Simulation summary

β-Si3N4(0001) terminated with 6.0 NH2 and 6.0 NH groups per nm², reaction B-N-H* + SiH2Cl2 → B-N-SiH2Cl* + HCl (next cycle's ligand exchange; following N-H* + BCl3 → N-BCl2* + HCl and then N-BCl2* + NH3 → N-BCl(NH2)* + HCl and then N-BCl(NH2)* + NH3 → N-B(NH2)2* + HCl; the grafted B is bonded to one NH of the surface), 1.50 nm² cell by r2SCAN+rVV10 → zero-point vibrational energy (ZPVE) correction to the barrier from the adsorbed state 0.00 eV, ΔZPE (separated reactants → transition state) 0.04 eV, ZPE correction to E_ads (before reaction) 0.03 eV, ΔZPE (separated reactants → separated products) -0.11 eV
germanium (100)-(2×1) whose dimers each hold one SH and one hydrogen, with all SH on the same side of the row, etch step (*Ge)2(*GeH)Ge(SH) + H2O(g) → (*Ge)2(*GeH)Ge(OH) + H2S(g) (H2O replacing SH), at a site where one Ge atom starts bonded to S at 2.26, Ge at 2.45, Ge at 2.46, Ge at 2.50 Å, 1.28 nm² cell by r2SCAN+rVV10 → zero-point energy contribution to the activation energy from the adsorbed state -0.03 eV, ΔZPE of the transition state relative to the separated reactants 0.05 eV, zero-point energy correction to the pre-reaction adsorption energy 0.08 eV, ΔZPE of reaction (separated reactants → separated products) -0.06 eV
Si(100)-(2×1) saturated with coadsorbed NH2 and H (one of each per dimer, NH2 in a same-side arrangement along the row), etch step (*Si)2(*SiH)Si(NH2) + HF(g) + HF(g) → (*Si)2SiF(NH2) + *SiH2 + HF(g) (HF breaking the Si-Si dimer bond, with a second HF as the proton's relay), 1.18 nm² cell by r2SCAN+rVV10 (remark: the relay never takes the proton) → zero-point contribution to the activation barrier measured from the adsorbed reactant -0.16 eV, ΔZPE (separated reactants → TS) 0.00 eV
InN(000-1) with adsorbed H, reaction GaH(g) + H* → GaH2* (insertion in a surface bond) at a surface N atom, H on three top atoms in four, 1.30 nm² cell by r2SCAN+rVV10 → ZPE contribution to the surface reaction barrier Ea, referenced to the adsorbed reactant -0.15 eV, ZPE(TS) − ZPE(separated reactants) -0.10 eV, ΔZPE_ads before reaction 0.05 eV, zero-point vibrational energy (ZPVE) correction to the reaction energy of the product relative to the separated reactants 0.00 eV